Calculated properties

With r2SCAN+rVV10, we obtain for Ir(111) on GaPO4(01−12) (berlinite structure) (remark: this method failed a lab check: a work of adhesion's change between two substrates) an ideal work of separation of 1.08 J/m2, a Wad (capped at 2γ_metal) of 1.08 J/m2 and a contact angle θ of 129 deg. Calculations on Ta2AlC on AlGaN2(0001) with r2SCAN with HSE06 band edges (remark: this method failed its lab check) yield an n-type Schottky barrier of 2.18 eV and a p-type Schottky barrier of 2.00 eV. Calculations on SrGa₄(112)/MoP(101̄0) with r2SCAN+rVV10 yield an ideal work of separation of 1.91 J/m2, a shortest film–substrate distance of 2.38 Å and a contact potential difference Φ(SrGa₄) − Φ(MoP) of -1.56 eV. With r2SCAN+rVV10, we obtain for Ga(001)/hexagonal ZnS(0001)A [4H polytype] a shortest film–substrate distance of 2.32 Å and an interface dipole potential step ΔV of -0.98 eV. With r2SCAN with HSE06 band edges, we obtain for YZn deposited on ZnSe(110) (remark: this method failed its lab check) an n-type Schottky barrier of 0.15 eV and a p-type Schottky barrier of 2.14 eV. With r2SCAN+rVV10, we obtain for YSe(100)/monoclinic MoTe₂(001) an ideal work of separation of 0.88 J/m2, a shortest film–substrate distance of 3.02 Å and a contact potential difference Φ(YSe) − Φ(MoTe₂) of -2.07 eV. Calculations on AuSb₂ deposited on Ge(110) with r2SCAN with HSE06 band edges (remark: this method failed its lab check) yield an n-type Schottky barrier of 0.55 eV and a p-type Schottky barrier of 0.10 eV. Calculations on ZrTe₃(001)/Lu(101̄0) with r2SCAN+rVV10 yield an ideal work of separation of 2.13 J/m2, a shortest film–substrate distance of 2.87 Å and a contact potential difference Φ(ZrTe₃) − Φ(Lu) of 1.44 eV. Calculations on Pd₄S(100)/GdTaO₄(001) with r2SCAN+rVV10 (remark: this method failed a lab check: work of separation) yield an ideal work of separation of 1.26 J/m2. Calculations on the CaHf₀.₇₅Ti₀.₂₅O₃/KNbO₃ interface on CaHf₀.₇₅Ti₀.₂₅O₃(001) with a dielectric-dependent hybrid + SOC (remark: this method failed a lab check: barrier for electrons) yield a CBO (KNbO₃ relative to CaHf₀.₇₅Ti₀.₂₅O₃) of -1.812 eV. Calculations on BiGaO₃(010)/MgB₉N(0001) with r2SCAN+rVV10 yield an ideal work of separation of 1.21 J/m2, a shortest film–substrate distance of 1.39 Å and an interface dipole potential step ΔV of -1.68 eV. With r2SCAN meta-GGA, we obtain for RhSn₂ deposited on CdS(0001) an energy per unit interface area of 0.82 J/m2. Calculations on Ti₂O₃(011̄2)/AlN(112̄0) with r2SCAN+rVV10 (remark: this method failed a lab check: work of separation) yield an ideal work of separation of 3.04 J/m2. With r2SCAN+rVV10 with HSE06 band edges, we obtain for an AgAlTe₂(110)/As₂Te₃(201) stack a VBO (AgAlTe₂ relative to As₂Te₃) of 0.05 eV and a CBO (AgAlTe₂ relative to As₂Te₃) of 1.34 eV. Calculations on BaO₂(001)/Sr₂NBr(101̄1) with r2SCAN+rVV10 yield an ideal work of separation of 0.39 J/m2, a shortest film–substrate distance of 2.54 Å and an interface dipole potential step ΔV of -0.87 eV. Calculations on NiAl(110)/V₂Se₉(110) with r2SCAN+rVV10 yield a shortest film–substrate distance of 2.32 Å and an interface dipole potential step ΔV of -0.03 eV. With r2SCAN+rVV10, we obtain for orthorhombic CaSnO₃ in Pnma a calculated fundamental gap including SOC of 3.25 eV. Experiment gives it a band gap of 4.4 eV (orthorhombic perovskite). With r2SCAN+rVV10 with HSE06 band edges, we obtain for Bi(011̄5)/CaTe(100) (remark: this method failed a lab check: a barrier's change between two metals on one substrate) an n-type Schottky barrier of 1.21 eV and a p-type Schottky barrier of 0.81 eV. Calculations on Pm-3m YbPd(110) on Pm-3m LaPb3(110) with r2SCAN+rVV10 yield an ideal work of separation of 1.79 J/m2, a shortest film–substrate distance of 2.72 Å and a contact potential difference Φ(YbPd) − Φ(LaPb₃) of -0.70 eV. With r2SCAN with HSE06 band edges, we obtain for Sc₃In/amorphous HfO₂ (remark: a learned potential made the glass; doubtful) a p-type Schottky barrier of 4.489 eV. Calculations on monolayer MoSe2 on 1T-TaSe2 with r2SCAN+rVV10 yield a Wad (unrelaxed) of 0.293 J/m2, an interface distance d of 3.449 Å and a contact work function of 4.826 eV. Calculations on the Ge/ZnSSe (Se fraction 0.8125) interface on GaAs(110) with HSE06 + SOC (remark: this method failed a lab check: barrier for electrons) yield a CBO (ZnS₀.₁₈₇₅Se₀.₈₁₂₅ relative to Ge) of 0.030 eV. With r2SCAN+rVV10, we obtain for P4/mmm NbIr(101) on F-43m BN(110) (remark: this method failed a lab check: work of separation) an ideal work of separation of 2.22 J/m2. With r2SCAN with HSE06 band edges, we obtain for YGa₂ deposited on InGaP₂(001) (remark: this method failed its lab check) an n-type Schottky barrier of 0.74 eV and a p-type Schottky barrier of 0.99 eV.